1. HgP2 in P63/mmc, at 8 GPa: r²SCAN+D3(BJ) (remark: doubtful: it relaxed to a cell whose proportions differ from the given one's by over 8%) computed E_gap 0.00 eV
2. SrPb2Bi in P4/mmm: DFT-LDA computed E_gap 0.00 eV
3. Nb4C2PS in P-6m2: HSE06 hybrid DFT computed E_gap 0.00 eV
4. MoZrN in P31m, no. 157: GGA-PBEsol computed E_gap 0.00 eV
5. AuRbO₂ in Cmcm, no. 63: DD-r²SCANH computed E_gap 4.55 eV
6. In₄PAsSb₂ in R3m, no. 160: HSE06 hybrid DFT computed E_gap 0.00 eV
7. Ga₅P₃Sb₂ in R3m, no. 160: MS-PBEl computed E_gap 0.00 eV
8. ZrCo2P2 in P-3m1, at 4.5 GPa: HSE06 hybrid DFT computed E_gap 0.00 eV